Computed values

1. Zr4PtCu in I422, +2% biaxial strain in the (100) plane, other dimensions held: r2SCAN mean density of states in a window of roughly ±0.2 eV centred on E_F 1.023 states/eV per atom, E(ε) − E(0) 12.48 meV per atom, mean in-plane normal stress in the tension-positive convention 4.971 GPa
2. Ni₂Co₇ in Immm, (100) in-plane biaxial strain of +2%, no out-of-plane cell relaxation: r2SCAN mean density of states in a window of roughly ±0.2 eV centred on E_F 0.828 states/eV per atom, DOS spin polarization near E_F -67.40 %, largest single-site spin moment (m_max) 2.013 μ_B, E(ε) − E(0) 13.10 meV per atom, mean in-plane normal stress in the tension-positive convention 9.228 GPa
3. CaCoNiSn₂ in I-4m2: HSE06 mean density of states in a window of roughly ±0.2 eV centred on E_F 0.379 states/eV per atom, DOS spin polarization near E_F 4.45 %, largest single-site spin moment (m_max) 1.834 μ_B
4. ZrTi₂PdSi₄ in Pm, (010) in-plane biaxial strain of +0.8%: LAK mean density of states in a window of roughly ±0.2 eV centred on E_F 0.406 states/eV per atom
5. Ni₂Se in Cmcm, uniaxial [001] strain of -1%: optB88-vdW mean density of states in a window of roughly ±0.2 eV centred on E_F 1.102 states/eV per atom
6. TaZr₂S₂Se₄ in P3m1, with the lattice vectors of TaMo₂S₂Se₄: LDA mean density of states in a window of roughly ±0.2 eV centred on E_F 0.596 states/eV per atom
7. Ba₂PtCuSb₂ in P-6m2: PBEsol mean density of states in a window of roughly ±0.2 eV centred on E_F 0.456 states/eV per atom, Voigt–Reuss–Hill shear modulus 27.72 GPa, modulus of elasticity (Hill average) 71.69 GPa, C11 115.9 GPa, C12 64.71 GPa, C13 28.59 GPa
8. Sc₄P₃S in Cmmm, (100) in-plane biaxial strain of -0.8%: r2SCAN mean density of states in a window of roughly ±0.2 eV centred on E_F 0.208 states/eV per atom, E(ε) − E(0) 1.634 meV per atom, mean in-plane normal stress in the tension-positive convention -1.815 GPa
9. VCrB2 in Amm2: PBEsol mean density of states in a window of roughly ±0.2 eV centred on E_F 0.551 states/eV per atom, mean magnitude of the group velocity on the Fermi surface 3.484 10⁵ m/s
10. InAlS2 in R-3m: r2SCAN mean density of states in a window of roughly ±0.2 eV centred on E_F 0.063 states/eV per atom, Voigt–Reuss–Hill shear modulus 24.67 GPa, modulus of elasticity (Hill average) 65.42 GPa, C11 119.7 GPa, C12 37.97 GPa, C13 31.60 GPa
11. Mn₃Ge in I4/mmm: r2SCAN mean density of states in a window of roughly ±0.2 eV centred on E_F 0.533 states/eV per atom, mean magnitude of the group velocity on the Fermi surface 3.278 10⁵ m/s, DOS spin polarization near E_F -36.94 %, largest single-site spin moment (m_max) 3.660 μ_B; vs lab value: ordered moment = 1.9 μB (D0_22, for Mn, 298 K, composition Mn3.4Ge, site II)
12. Pd8Ag in I4/mmm, +3.6% biaxial strain in the (001) plane: v2-sregTM mean density of states in a window of roughly ±0.2 eV centred on E_F 1.748 states/eV per atom
13. Ge in P6₃/mmc: r2SCAN mean density of states in a window of roughly ±0.2 eV centred on E_F 0.431 states/eV per atom, mean magnitude of the group velocity on the Fermi surface 13.11 10⁵ m/s
14. Zn₂VSe₄ in I-4, (001) in-plane biaxial strain of -1.2%: PBEsol mean density of states in a window of roughly ±0.2 eV centred on E_F 0.419 states/eV per atom, DOS spin polarization near E_F 99.82 %, largest single-site spin moment (m_max) 1.060 μ_B, E(ε) − E(0) 1.139 meV per atom, mean in-plane normal stress in the tension-positive convention -0.587 GPa
15. AlBiS in Cmc2₁: SCAN mean density of states in a window of roughly ±0.2 eV centred on E_F 0.130 states/eV per atom
16. Pb₂Cr₃As₂O₂ in I-4m2, (001) in-plane biaxial strain of -3%, no out-of-plane cell relaxation: r2SCAN (remark: doubtful: it relaxed to a cell whose proportions differ from the given one's by over 8%) mean density of states in a window of roughly ±0.2 eV centred on E_F 0.376 states/eV per atom, DOS spin polarization near E_F 32.89 %, largest single-site spin moment (m_max) 3.412 μ_B, E(ε) − E(0) 25.75 meV per atom, mean in-plane normal stress in the tension-positive convention -8.367 GPa
17. TiTa₂Al₂ in P4/mbm, with the lattice vectors of TiMo₂Al₂: optB88-vdW mean density of states in a window of roughly ±0.2 eV centred on E_F 0.661 states/eV per atom
18. Ca₂In₆Cd in P-3m1, with the lattice vectors of Sr₂In₆Cd: PBEsol mean density of states in a window of roughly ±0.2 eV centred on E_F 0.416 states/eV per atom
19. In₆GaBi in P4/mmm, (100) in-plane biaxial strain of +1.5%: r2SCAN mean density of states in a window of roughly ±0.2 eV centred on E_F 0.431 states/eV per atom, mean in-plane normal stress in the tension-positive convention 0.567 GPa
20. Rh7Ag in Fm-3m, +2.4% biaxial strain in the (001) plane: PBEsol mean density of states in a window of roughly ±0.2 eV centred on E_F 1.611 states/eV per atom, E(ε) − E(0) 17.10 meV per atom, mean in-plane normal stress in the tension-positive convention 7.751 GPa
21. RuSn₂ in I4/mcm, uniaxial [100] strain of -2.4%: PBEsol mean density of states in a window of roughly ±0.2 eV centred on E_F 0.600 states/eV per atom, E(ε) − E(0) 6.366 meV per atom, uniaxial stress σ (positive in tension) -4.352 GPa
22. Nb₇Co in Pm-3: HSE06 mean density of states in a window of roughly ±0.2 eV centred on E_F 0.698 states/eV per atom
23. TiPtTe₄ in P2/m, P = 1.5 GPa: LAK mean density of states in a window of roughly ±0.2 eV centred on E_F 0.484 states/eV per atom
24. Au₄Pt₃ in Imm2: vdW-DF-cx mean density of states in a window of roughly ±0.2 eV centred on E_F 0.740 states/eV per atom